{"formula": "a-Al2O3 slab with 7.2 surface OH per nm²", "case": "tricarbonyl(cycloheptatriene)molybdenum adsorbed on a full inhibitor layer of acetylacetone (enol) (bound by Hacac + OH* → C5H7O2* + H2O; 3.6 per nm²), less one molecule per cell,, in-plane cell area 1.11 nm²", "xc": "transition-state theory on HSE06-D3(BJ)//r²SCAN+rVV10", "remark": "not checked against measurements; one patch of a glass that a learned potential made; the slab has a lower form; with estimated vibrations", "Arrhenius activation energy of molecular desorption (250 °C) [eV]": 0.62, "log10 of the rate constant of molecular desorption in s⁻¹ (150 °C)": 10.5, "log10 of the rate constant of molecular desorption in s⁻¹ (250 °C)": 12.0, "log10 of the rate constant of molecular desorption in s⁻¹ (350 °C)": 12.9}
{"formula": "clean (110) surface of tungsten", "case": "tetrakis(dimethylamido)hafnium adsorbed on a full inhibitor layer of 1,2-ethanedithiol (bound by ethanedithiol → C2H4* + 2 S* + H2; 2.0 per nm²), less one molecule per cell,, in-plane cell area 1.48 nm²", "xc": "transition-state theory on optB88-vdW//r²SCAN+rVV10", "remark": "not checked against measurements; with estimated vibrations", "Arrhenius activation energy of molecular desorption (250 °C) [eV]": 1.52, "log10 of the rate constant of molecular desorption in s⁻¹ (150 °C)": 5.5, "log10 of the rate constant of molecular desorption in s⁻¹ (250 °C)": 9.0, "log10 of the rate constant of molecular desorption in s⁻¹ (350 °C)": 11.3}
{"formula": "a-HfO2 slab with 6.7 surface OH per nm²", "case": "1-hexyne adsorbed, in-plane cell area 1.19 nm²", "xc": "transition-state theory on ωB97M-V//r²SCAN+rVV10", "remark": "not checked against measurements; one patch of a glass that a learned potential made", "Arrhenius activation energy of molecular desorption (250 °C) [eV]": 0.94, "log10 of the rate constant of molecular desorption in s⁻¹ (150 °C)": 5.9, "log10 of the rate constant of molecular desorption in s⁻¹ (250 °C)": 8.0, "log10 of the rate constant of molecular desorption in s⁻¹ (350 °C)": 9.5, "log10 of the rate constant of molecular desorption in s⁻¹ (450 °C)": 10.5}
{"formula": "bare Mo(110)", "case": "tetrakis(dimethylamido)molybdenum adsorbed on a full inhibitor layer of acetic acid (bound by AcOH → C2H3O* + O* + ½ H2; 3.9 per nm²), less one molecule per cell,, 1.54 nm² cell", "xc": "transition-state theory on rev-vdW-DF2//r²SCAN+rVV10", "remark": "not checked against measurements; each molecule is taken to wait as the bound ion; its electronic state is in doubt; the adsorbed precursor is ionized, so this holds only at about one per cell; with estimated vibrations", "Arrhenius activation energy of molecular desorption (250 °C) [eV]": 1.33, "log10 of the rate constant of molecular desorption in s⁻¹ (150 °C)": 2.8, "log10 of the rate constant of molecular desorption in s⁻¹ (250 °C)": 5.8, "log10 of the rate constant of molecular desorption in s⁻¹ (350 °C)": 7.9}
{"formula": "amorphous Si3N4 with 4.3 NH2 and 4.3 NH per nm²", "case": "MoCl5 adsorbed on a full inhibitor layer of acetylacetone (enol) (bound by Hacac + NH2* → C5H7O2* + NH3; 3.4 per nm²), 1.16 nm² cell", "xc": "transition-state theory on r²SCAN+rVV10", "remark": "not checked against measurements; one patch of a glass that a learned potential made; the slab has a lower form; with estimated vibrations", "Arrhenius activation energy of molecular desorption (400 °C) [eV]": 1.45, "log10 of the prefactor of molecular desorption in s⁻¹ (400 °C)": 19.1, "log10 of the rate constant of molecular desorption in s⁻¹ (250 °C)": 5.1, "log10 of the rate constant of molecular desorption in s⁻¹ (400 °C)": 8.2, "log10 of the rate constant of molecular desorption in s⁻¹ (550 °C)": 10.2}
{"formula": "a-SiO2 slab with 4.1 surface OH per nm²", "case": "Mo(CO)6 adsorbed on a full inhibitor layer of butyltrihydroxysilane (bound by Si(nBu)(OH)3 + H* → SiC4H11O2* + H2O; 2.8 per nm²), in-plane cell area 1.45 nm²", "xc": "transition-state theory on rev-vdW-DF2//r²SCAN+rVV10", "remark": "not checked against measurements; one patch of a glass that a learned potential made; the slab has a lower form; with estimated vibrations", "Arrhenius activation energy of molecular desorption (250 °C) [eV]": 0.47, "log10 of the rate constant of molecular desorption in s⁻¹ (150 °C)": 10.8, "log10 of the rate constant of molecular desorption in s⁻¹ (250 °C)": 11.9, "log10 of the rate constant of molecular desorption in s⁻¹ (350 °C)": 12.6}
{"formula": "clean (0001) surface of ruthenium", "case": "(1,3-cyclohexadiene)(p-cymene)ruthenium adsorbed on a full inhibitor layer of bis(dimethylamino)dimethylsilane (bound by SiMe2(NMe2)2 → SiC6H17N2* + ½ H2; 1.9 per nm²), in-plane cell area 1.57 nm²", "xc": "transition-state theory on r²SCAN+rVV10", "remark": "not checked against measurements; with estimated vibrations", "Arrhenius activation energy of molecular desorption (250 °C) [eV]": 0.67, "log10 of the prefactor of molecular desorption in s⁻¹ (250 °C)": 18.9, "log10 of the rate constant of molecular desorption in s⁻¹ (150 °C)": 11.0, "log10 of the rate constant of molecular desorption in s⁻¹ (250 °C)": 12.5}
{"formula": "Cu2O(100) with a bridging OH density of 5.6 nm⁻², as a model of the native oxide on Cu", "case": "RuO4 adsorbed, in-plane cell area 1.43 nm²", "xc": "transition-state theory on optB88-vdW//r²SCAN+rVV10", "remark": "not checked against measurements; an electron probably moves on adsorption; its electronic state is in doubt", "Arrhenius activation energy of molecular desorption (250 °C) [eV]": 1.58, "log10 of the rate constant of molecular desorption in s⁻¹ (150 °C)": -2.9, "log10 of the rate constant of molecular desorption in s⁻¹ (250 °C)": 0.8, "log10 of the rate constant of molecular desorption in s⁻¹ (350 °C)": 3.2, "log10 of the rate constant of molecular desorption in s⁻¹ (450 °C)": 4.9}
{"formula": "bare Si(100) slab with buckled Si–Si dimers in p(2×2) periodicity", "case": "Ge2H6 adsorbed, in-plane cell area 1.18 nm²", "xc": "transition-state theory on r²SCAN+rVV10", "Arrhenius activation energy of molecular desorption (250 °C) [eV]": 0.62, "log10 of the prefactor of molecular desorption in s⁻¹ (250 °C)": 16.1, "log10 of the rate constant of molecular desorption in s⁻¹ (150 °C)": 8.6, "log10 of the rate constant of molecular desorption in s⁻¹ (250 °C)": 10.1, "log10 of the rate constant of molecular desorption in s⁻¹ (350 °C)": 11.0, "log10 of the rate constant of molecular desorption in s⁻¹ (450 °C)": 11.7}
{"formula": "bare TiN(100) slab", "case": "HfCl4 adsorbed, in-plane cell area 1.16 nm²", "xc": "transition-state theory on rev-vdW-DF2//r²SCAN+rVV10", "remark": "not checked against measurements", "Arrhenius activation energy of molecular desorption (250 °C) [eV]": 3.08, "log10 of the rate constant of molecular desorption in s⁻¹ (150 °C)": -18.4, "log10 of the rate constant of molecular desorption in s⁻¹ (250 °C)": -11.3, "log10 of the rate constant of molecular desorption in s⁻¹ (350 °C)": -6.6, "log10 of the rate constant of molecular desorption in s⁻¹ (450 °C)": -3.2}
{"formula": "amorphous Ta2O5 with 4.7 OH per nm²", "case": "MoCl5 adsorbed on a full inhibitor layer of bis(dimethylamino)dimethylsilane (bound by SiMe2(NMe2)2 + H* → SiC4H12N* + C2H7N; 3.1 per nm²), less one molecule per cell,, 1.27 nm² cell", "xc": "transition-state theory on optB88-vdW//r²SCAN+rVV10", "remark": "not checked against measurements; one patch of a glass that a learned potential made; the adsorbed precursor is ionized, so this holds only at about one per cell; the slab has a lower form; with estimated vibrations", "Arrhenius activation energy of molecular desorption (400 °C) [eV]": 0.94, "log10 of the rate constant of molecular desorption in s⁻¹ (250 °C)": 7.5, "log10 of the rate constant of molecular desorption in s⁻¹ (400 °C)": 9.5, "log10 of the rate constant of molecular desorption in s⁻¹ (550 °C)": 10.8}
{"formula": "hydroxylated m-ZrO2(-111), bridging OH coverage 4.5 nm⁻²", "case": "MoCl5 adsorbed on a full inhibitor layer of butylphosphonic acid (bound by BuPO3H2 + OH* → PC4H10O3* + H2O; 4.5 per nm²), less one molecule per cell,, in-plane cell area 1.33 nm²", "xc": "transition-state theory on r²SCAN+rVV10", "remark": "not checked against measurements; the reference layer relaxed to a lower form; with estimated vibrations", "Arrhenius activation energy of molecular desorption (400 °C) [eV]": 0.54, "log10 of the prefactor of molecular desorption in s⁻¹ (400 °C)": 16.5, "log10 of the rate constant of molecular desorption in s⁻¹ (250 °C)": 11.3, "log10 of the rate constant of molecular desorption in s⁻¹ (400 °C)": 12.5, "log10 of the rate constant of molecular desorption in s⁻¹ (550 °C)": 13.2}
{"formula": "clean (111) surface of copper", "case": "tricarbonyl(trimethylenemethane)ruthenium adsorbed on a full inhibitor layer of pyridine (bound by pyridine → C5H4N* + ½ H2; 4.7 per nm²), less one molecule per cell,, in-plane cell area 1.48 nm²", "xc": "transition-state theory on optB88-vdW//r²SCAN+rVV10", "remark": "not checked against measurements; with estimated vibrations", "Arrhenius activation energy of molecular desorption (250 °C) [eV]": 0.64, "log10 of the rate constant of molecular desorption in s⁻¹ (150 °C)": 10.0, "log10 of the rate constant of molecular desorption in s⁻¹ (250 °C)": 11.4, "log10 of the rate constant of molecular desorption in s⁻¹ (350 °C)": 12.4}
{"formula": "NH2/NH3-terminated AlN(0001), with NH2 on 3/4 and NH3 on 1/4 of the topmost Al atoms", "case": "dicarbonyl(methylcyclopentadienyl)(nitrosyl)molybdenum adsorbed, in-plane cell area 1.00 nm²", "xc": "transition-state theory on optB88-vdW//r²SCAN+rVV10", "remark": "not checked against measurements; the polar slab has an unscreened field", "Arrhenius activation energy of molecular desorption (250 °C) [eV]": 0.72, "log10 of the rate constant of molecular desorption in s⁻¹ (150 °C)": 9.2, "log10 of the rate constant of molecular desorption in s⁻¹ (250 °C)": 10.8, "log10 of the rate constant of molecular desorption in s⁻¹ (350 °C)": 11.9, "log10 of the rate constant of molecular desorption in s⁻¹ (450 °C)": 12.7}
{"formula": "model native oxide of W: a-WO3, 4.1 OH nm⁻²", "case": "tricarbonyl(trimethylenemethane)ruthenium adsorbed on a full inhibitor layer of butylphosphonic acid (bound by BuPO3H2 + OH* → PC4H10O3* + H2O; 1.4 per nm²), in-plane cell area 1.46 nm²", "xc": "transition-state theory on rev-vdW-DF2//r²SCAN+rVV10", "remark": "not checked against measurements; one patch of a glass that a learned potential made; with estimated vibrations", "Arrhenius activation energy of molecular desorption (250 °C) [eV]": 0.52, "log10 of the rate constant of molecular desorption in s⁻¹ (150 °C)": 11.4, "log10 of the rate constant of molecular desorption in s⁻¹ (250 °C)": 12.6}
{"formula": "a-TiO2 slab with 4.1 surface OH per nm²", "case": "tetrakis(dimethylamido)hafnium adsorbed, in-plane cell area 1.46 nm²", "xc": "transition-state theory on rev-vdW-DF2//r²SCAN+rVV10", "remark": "not checked against measurements; one patch of a glass that a learned potential made", "Arrhenius activation energy of molecular desorption (250 °C) [eV]": 1.82, "log10 of the rate constant of molecular desorption in s⁻¹ (150 °C)": 2.9, "log10 of the rate constant of molecular desorption in s⁻¹ (250 °C)": 7.0, "log10 of the rate constant of molecular desorption in s⁻¹ (350 °C)": 9.8, "log10 of the rate constant of molecular desorption in s⁻¹ (450 °C)": 11.8}